Computed values

* an O vacancy near the interface of amorphous Al2O3 on bixbyite In2O3(001), 7.2 Å into the bixbyite In2O3 from interface 2, total charge +1, reaction: H in the O vacancy → the vacancy + H on a nearby anion: r²SCAN (remark: one path at one site in one model; may include a change elsewhere in the stack; an end point may not be fully relaxed; only H's modes are counted; not checked against measurements) ZPE correction to the forward barrier (H) -0.045 eV, change in forward barrier height due to zero-point energy, deuterated -0.032 eV, ΔZPE‡_rev (H) -0.191 eV, zero-point vibrational energy correction to the reverse activation barrier, deuterium isotope -0.135 eV, ZPE correction to the reaction energy (H) 0.146 eV, reaction ZPE change, products minus reactants, with D 0.104 eV
* TiNi2Cu (space group Pmmn), r2SCAN structure, axes a < c < b: LAK Fermi velocity averaged over the Fermi surface 4.22 ×10⁵ m/s
* gas-phase reaction SbH2(OEt) → SbH + EtOH: transition-state theory on CCSD(T)//PBE0-D3(BJ) (remark: not checked against measurements; the products need a change of spin) log10 of the HPL rate constant k∞ in s⁻¹ at 200 °C -7.8, log10 of the HPL rate constant k∞ in s⁻¹ at 300 °C -4.0, log10 of the HPL rate constant k∞ in s⁻¹ at 400 °C -1.4
* the gas-phase dissociative electron attachment e⁻ + SiEtCl3 → SiCl3⁻ + C2H5: CCSD(T)//ωB97X-D3(BJ) (remark: not checked against measurements) 0 K thermochemical limit for the reaction 0.99 eV
* 2H-WS2 (space group P63/mmc), interstitial Ru, with the pure elements as reservoirs: rev-vdW-DF2 with HSE06 band edges (remark: a lower state may be missing; not checked against measurements) formation energy with the Fermi level at midgap 3.37 eV, favoured charge state with the Fermi energy at the middle of the band gap -1 e
* CuAl2 (space group I4/mcm), Ga migration by the vacancy mechanism, on Al's site, paired with a vacancy of Al: optB86b-vdW on r2SCAN geometries (remark: the same calculation in r2SCAN missed its lab check; an upper bound) Q at fixed vacancy concentration 0.50 eV
* gaseous BeBr⁻, singlet, anion of: beryllium monobromide: ωB97X-D3(BJ) zero-point vibrational energy 0.026 eV, harmonic wavenumber (ωe) 420 cm⁻¹
* conversion of adsorbed CH3CH and adsorbed oxygen into adsorbed CH3C and adsorbed OH on Rh(211): harmonic transition-state theory on r2SCAN+rVV10//rev-vdW-DF2 (remark: the same calculation in rev-vdW-DF2 missed its lab check on barriers; the slab's lower magnetic state isn't used) log10 of the forward rate constant in s⁻¹ at 200 °C, per site at unit coverages 2.1, log10 of the forward rate constant in s⁻¹ at 300 °C, per site at unit coverages 4.0, log10 of the forward rate constant in s⁻¹ at 400 °C, per site at unit coverages 5.3, log10 of the reverse reaction rate per site in s⁻¹ at unit coverages and 300 °C -3.0